compound & symmetry & case & theory & ΔH$_{f}$ [eV atom⁻¹] & experiment \\
\hline
rhombohedral BiFeMg$_{2}$O$_{6}$ & R3, No. 146 & - & r2SCAN & -1.93 & - \\
Sr2NbO4 & I4/mmm & - & r2SCAN & -3.04 & - \\
monoclinic InNaO & C2/m, No. 12 & - & r2SCAN & -1.25 & - \\
monoclinic Hf$_{2}$N$_{3}$Y$_{2}$ & C2/m, No. 12 & - & r2SCAN & -1.67 & - \\
monoclinic InLiO$_{6}$Si$_{2}$ & C2/c, No. 15 & - & r2SCAN+rVV10 & -2.70 & - \\
rhombohedral CsO$_{8}$Te$_{3}$Y & R$\bar{3}$, No. 148 & - & r2SCAN+rVV10 & -1.88 & - \\
La12Co5In & Immm & no spin & r2SCAN & -0.09 & - \\
kagome Fe$_{3}$Sn$_{2}$ & R$\bar{3}$m, No. 166 & - & r2SCAN+rVV10 & 0.04 & - \\
monoclinic C$_{2}$SnTh$_{2}$ & C2/c, No. 15 & - & r2SCAN & -0.49 & - \\
orthorhombic Ag$_{2}$GePbS$_{4}$ & Ama2, No. 40 & - & r2SCAN & -0.41 & Ag2GePbS4 (phase not stated): formation enthalpy = -303.6 kJ/mol (298 K, saturated solid solution based on the compound, extrapolated from 240-290 C, EMF) \\
Hf2AlC MAX phase & P63/mmc & - & r2SCAN & -0.77 & - \\
rhombohedral Fe$_{3}$Mn$_{2}$O$_{24}$P$_{6}$W & R3, No. 146 & - & r2SCAN+U & -2.29 & - \\
SrAgAs & P63/mmc & - & r2SCAN & -0.93 & - \\
orthorhombic CsCuO$_{2}$ & Cmcm, No. 63 & - & r2SCAN & -1.14 & - \\
monoclinic Mo$_{2}$Ni$_{3}$O$_{11}$Te & C2/m, No. 12 & - & r2SCAN+U & -1.60 & - \\
tetragonal AgCd$_{2}$InSe$_{4}$ & I$\bar{4}$2m, No. 121 & - & r2SCAN+rVV10 & -0.61 & - \\